Within HSE06, Ba2AgCuSb2 (P-6m2) is found to have an electron effective mass of 0.27 m_e.
Within PET-OMAD-S (machine-learned potential), Al₂Ru₄TiW (#123) is found to have a formation energy of -0.64 eV/atom.